Simulation summary

tetragonal Nb2Se5 (I4/mmm); PBE; N(E) within ~0.2 eV of E_F 0.548 states/eV per atom
trigonal NiCo7Fe2 (P3m1), biaxially strained by +4.5% in the (0001) plane, cell otherwise fixed; PBE; N(E) within ~0.2 eV of E_F 1.158 states/eV per atom; spin polarization near E_F -72.02 %; maximum spin magnetic moment on a single atom 2.654 μ_B; strain-induced change in total energy 56.52 meV atom⁻¹; average in-plane stress (tensile positive) 16.04 GPa
orthorhombic AlCuTi2 (Pmmm); WC; N(E) within ~0.2 eV of E_F 1.016 states/eV per atom
tetragonal lanthanum dicarbide; LDA; N(E) within ~0.2 eV of E_F 0.325 states/eV per atom; mean magnitude of the group velocity on the Fermi surface 7.587 10⁵ m/s
tetragonal GaPt6Sb (P4/mmm); PBE; N(E) within ~0.2 eV of E_F 0.418 states/eV per atom
orthorhombic BAl3Sb4 (Pmm2), at p = 3 GPa; PBEsol; N(E) within ~0.2 eV of E_F 0.311 states/eV per atom
AlB2-type vanadium diboride; SCAN; N(E) within ~0.2 eV of E_F 0.369 states/eV per atom; mean magnitude of the group velocity on the Fermi surface 5.204 10⁵ m/s
monoclinic NiPt2IrSi4 (Pm); PBEsol; N(E) within ~0.2 eV of E_F 0.247 states/eV per atom
trigonal AlBAs2 (P3m1); optB88-vdW; N(E) within ~0.2 eV of E_F 0.299 states/eV per atom
cubic Sn2Au (Fm-3m); PBE; N(E) within ~0.2 eV of E_F 0.566 states/eV per atom
rhombohedral AlAg (R-3m); LDA; N(E) within ~0.2 eV of E_F 0.311 states/eV per atom; mean magnitude of the group velocity on the Fermi surface 10.25 10⁵ m/s
orthorhombic CuNiO4 (Amm2); r2SCAN+rVV10; N(E) within ~0.2 eV of E_F 0.514 states/eV per atom
Nb2CGe MAX phase; PBEsol; N(E) within ~0.2 eV of E_F 0.386 states/eV per atom
Cu2TlTe2 (I4/mmm); LAK; N(E) within ~0.2 eV of E_F 0.355 states/eV per atom
δ-tungsten mononitride, uniaxial strain ∥ [1-100]: +3.6%; LDA; N(E) within ~0.2 eV of E_F 0.496 states/eV per atom; mean magnitude of the group velocity on the Fermi surface 7.105 10⁵ m/s; uniaxial stress (+ tensile, − compressive) 18.77 GPa
tetragonal GeZn2PSb (P4mm); LDA; N(E) within ~0.2 eV of E_F 0.316 states/eV per atom
monoclinic Ni2Ru2SiGe3 (Pm), at the lattice parameters of Co2Ni2SiGe3; PBE; N(E) within ~0.2 eV of E_F 0.321 states/eV per atom
trigonal MoTaSTe3 (P3m1); r2SCAN+rVV10; N(E) within ~0.2 eV of E_F 0.572 states/eV per atom
ZrTiNi2Si4 (Pm), +3% biaxial strain in the (010) plane; rSCAN; N(E) within ~0.2 eV of E_F 0.320 states/eV per atom
orthorhombic ZrMgCl3 (Cmcm); PBEsol (remark: doubtful: a missing or small moment may come from starting with too little spin, or none); N(E) within ~0.2 eV of E_F 0.906 states/eV per atom
TiIrO3 (R3c); PBE; N(E) within ~0.2 eV of E_F 0.912 states/eV per atom
PdAl2 (Fm-3m); rev-vdW-DF2; N(E) within ~0.2 eV of E_F 0.390 states/eV per atom; mean magnitude of the group velocity on the Fermi surface 10.46 10⁵ m/s
LiHg3O2 (R-3m); LDA; N(E) within ~0.2 eV of E_F 0.205 states/eV per atom; elastic stiffness constant C11 123.6 GPa; elastic stiffness constant C12 131.6 GPa; elastic stiffness constant C13 50.40 GPa; elastic stiffness constant C33 88.27 GPa; elastic stiffness constant C44 5.42 GPa
cubic GaInNb6 (Pm-3); PBE; N(E) within ~0.2 eV of E_F 1.422 states/eV per atom